[B3LYP] Pb7AlTi8O24 in Cm, No. 8: ΔHf = -2.60 eV/atom
[DFT-HSE06] LiErW2O8 in P2/c (remark: 4f levels left out): computed minimum direct energy gap = 5.22 eV, computed band gap in the presence of spin-orbit coupling = 5.04 eV
[r2SCAN+U] Mg14FeSnSi8O32 in P-1: modulus of rigidity = 75 GPa, Young's modulus E = 188 GPa
[r2SCAN+rVV10] La3TiBi5 in P63/mcm, No. 193: modulus of rigidity = 33 GPa, Young's modulus E = 83 GPa
[DFT-r2SCAN] Ti8Si8C in Pm, no spin: average volume per atom = 14.2 A^3/atom
[r2SCAN+rVV10] Dy5Ni2Sb in I4/mcm, No. 140: average volume per atom = 23.6 A^3/atom
[r2SCAN+rVV10] AlSiCN in P3m1, No. 156: bulk modulus B = 219 GPa
[r2SCAN with spin-orbit coupling] Tl3TaSe2S2 in Fmm2, No. 42: CBM spin splitting (r2SCAN) = 65 meV, linear-in-k spin-splitting parameter of the conduction band edge from r²SCAN = 0.49 eV Å, Rashba contribution to the spin texture at the conduction band edge (r2SCAN) = 96 %, uniaxial spin fraction at the CB edge (r2SCAN) = 68 %, overall weight of one spin axis in the CB-edge spin texture with the r2SCAN meta-GGA = 68 %, valley splitting at the valence band maximum (r2SCAN) = 0.000 meV